Simulation summary

r2SCAN run on Pd5Pt3Zn3 (Cm) finished: ΔE_f = -0.3 eV/atom
r2SCAN+SOC run on Ba2MgAgAl4 (C2/m) (remark: doubtful: it includes the strain energy of another functional's geometry) finished: ΔE_f = -0.2 eV/atom
PBEsol run on Ba2AuN (R3m) finished: ΔE_f = -0.6 eV/atom
r2SCAN run on PbBiSbO6 (P312) finished: ΔE_f = -1.3 eV/atom
BEEF-vdW run on SrAl4O7 (C2/c) (remark: doubtful: it includes the strain energy of another functional's geometry) finished: ΔE_f = -3.1 eV/atom
PET-OMat-S (machine-learned potential) run on Na4Al2Sc2Te3Se5 (Cm) finished: ΔE_f = -1.1 eV/atom
r2SCAN run on SrAlNbO5 (C2/c) finished: ΔE_f = -3.3 eV/atom
PET-MAD-S 1.6 (machine-learned potential) run on Sc4AgCu2Ga (R-3m) finished: ΔE_f = -0.4 eV/atom
r2SCAN run on Y8In3GaO2 (Pm) finished: ΔE_f = -1.3 eV/atom
MACE-MPA-0 (machine-learned potential) run on Ca2Hf3O8 (C2/m) finished: ΔE_f = -3.6 eV/atom
r2SCAN run on KSrBi (P63/mmc) finished: ΔE_f = -0.9 eV/atom
PET-MAD-S 1.6 (machine-learned potential) run on β-ZrSi (Cmcm) finished: ΔE_f = -1.0 eV/atom; vs expt.: ZrSi (phase not stated): formation enthalpy = -35.4 kcal/mol (298 K)
r2SCAN run on keithconnite (Pd20Te7) finished: ΔE_f = -0.3 eV/atom
LDA run on Al8Si (I4/mmm) (remark: doubtful: it includes the strain energy of another functional's geometry) finished: ΔE_f = 0.0 eV/atom
HSE06 run on BaAgAsTe3 (P21/m) finished: ΔE_f = -0.7 eV/atom
LDA run on Ba4InGa3Bi4 (P3m1) (remark: doubtful: it includes the strain energy of another functional's geometry) finished: ΔE_f = -0.7 eV/atom
r2SCAN+SOC run on TiPt7 (I4/mmm) (remark: doubtful: it includes the strain energy of another functional's geometry) finished: ΔE_f = -0.5 eV/atom
PET-OMAD-S (machine-learned potential) run on MgPd8 (I4/mmm) finished: ΔE_f = -0.2 eV/atom
HSE06 run on Hf4Ti3CN6 (R3m) finished: ΔE_f = -1.7 eV/atom
PET-OMat-S (machine-learned potential) run on Tl5Cl3Br2 (C2/m) finished: ΔE_f = -1.1 eV/atom
PET-OMat-S (machine-learned potential) run on Cs2NiBrCl5 (I4mm) finished: ΔE_f = -1.3 eV/atom
rMS-RPBEl run on V6MoWMn8 (Fmmm) (remark: doubtful: it includes the strain energy of another functional's geometry) finished: ΔE_f = -0.2 eV/atom
r2SCAN run on Fe2Pt2Cu5Ni (Pm) (remark: doubtful: it includes the strain energy of another functional's geometry) finished: ΔE_f = 0.0 eV/atom
r2SCAN run on Mg3Ag2Ga4Al2 (P-3m1) finished: ΔE_f = -0.1 eV/atom
PBEsol run on AgCuNiSn (P21/m) finished: ΔE_f = 0.0 eV/atom
rMS-RPBEl run on HfIrAl2 (Cmcm) (remark: doubtful: it includes the strain energy of another functional's geometry) finished: ΔE_f = -0.8 eV/atom
PBEsol run on CuInSnSe4 (I-4) finished: ΔE_f = -0.4 eV/atom
r2SCAN+SOC run on Os7Ru2As6 (R3) (remark: doubtful: it includes the strain energy of another functional's geometry) finished: ΔE_f = 0.4 eV/atom
r2SCAN+rVV10 run on Hf6HgBiPb (P-6) finished: ΔE_f = -0.1 eV/atom
rSCAN run on MgSbSe2I (C2/m) (remark: doubtful: it includes the strain energy of another functional's geometry) finished: ΔE_f = -0.9 eV/atom
MS-B86bl run on Zn5S3Se2 (Immm) (remark: doubtful: it includes the strain energy of another functional's geometry) finished: ΔE_f = -0.3 eV/atom
PBEsol run on CdPtGe (Pnma) finished: ΔE_f = -0.3 eV/atom